{"compound": "B2 RhAl", "space_group": "Pm-3m", "method": "r2SCAN", "root-mean-square Fermi velocity [10⁵ m/s]": 7.59, "plasma frequency along a [eV]": 4.98, "plasma frequency along b [eV]": 4.98, "plasma frequency along c [eV]": 4.98}
{"compound": "orthorhombic Hf11ZrNi12", "space_group": "Imm2, no. 44", "method": "r2SCAN", "root-mean-square Fermi velocity [10⁵ m/s]": 3.82, "plasma frequency along a [eV]": 3.12, "plasma frequency along b [eV]": 4.09, "plasma frequency along c [eV]": 3.39}
{"compound": "orthorhombic ScNiAl", "space_group": "Imma, no. 74", "method": "r2SCAN", "root-mean-square Fermi velocity [10⁵ m/s]": 4.44}
{"compound": "orthorhombic TaNiAl", "space_group": "Imma, no. 74", "method": "r2SCAN", "root-mean-square Fermi velocity [10⁵ m/s]": 3.03}
{"compound": "LaNi2Al3", "space_group": "P6/mmm", "method": "r2SCAN", "root-mean-square Fermi velocity [10⁵ m/s]": 5.01, "plasma frequency along a [eV]": 4.79, "plasma frequency along b [eV]": 4.79, "plasma frequency along c [eV]": 4.97}
{"compound": "Co2AlSi3", "space_group": "Pn-3m", "method": "r2SCAN", "root-mean-square Fermi velocity [10⁵ m/s]": 4.81, "plasma frequency along a [eV]": 4.19, "plasma frequency along b [eV]": 4.19, "plasma frequency along c [eV]": 4.19}
{"compound": "Ru2GaAl", "space_group": "Fm-3m", "method": "r2SCAN", "root-mean-square Fermi velocity [10⁵ m/s]": 5.69, "plasma frequency along a [eV]": 7.23, "plasma frequency along b [eV]": 7.23, "plasma frequency along c [eV]": 7.23}
{"compound": "tetragonal Ta3W2Ni4", "space_group": "P4/mmm, no. 123", "method": "r2SCAN", "root-mean-square Fermi velocity [10⁵ m/s]": 4.41, "plasma frequency along a [eV]": 4.46, "plasma frequency along b [eV]": 4.46, "plasma frequency along c [eV]": 1.92}
{"compound": "tetragonal Ru3Si", "space_group": "P4/mmm, no. 123", "method": "r2SCAN", "root-mean-square Fermi velocity [10⁵ m/s]": 5.28, "plasma frequency along a [eV]": 6.28, "plasma frequency along b [eV]": 6.28, "plasma frequency along c [eV]": 4.93}
{"compound": "orthorhombic Ta2FeOsAl2", "space_group": "Cmcm, no. 63", "method": "r2SCAN", "root-mean-square Fermi velocity [10⁵ m/s]": 2.24, "plasma frequency along a [eV]": 2.38, "plasma frequency along b [eV]": 2.39, "plasma frequency along c [eV]": 2.45}
{"compound": "MoReIr2", "space_group": "Pmm2", "method": "r2SCAN", "root-mean-square Fermi velocity [10⁵ m/s]": 6.97, "plasma frequency along a [eV]": 6.89, "plasma frequency along b [eV]": 6.41, "plasma frequency along c [eV]": 5.46}
{"compound": "cubic NiRuAl2", "space_group": "Fm-3m, no. 225", "method": "r2SCAN", "root-mean-square Fermi velocity [10⁵ m/s]": 5.36, "plasma frequency along a [eV]": 4.94, "plasma frequency along b [eV]": 4.94, "plasma frequency along c [eV]": 4.94}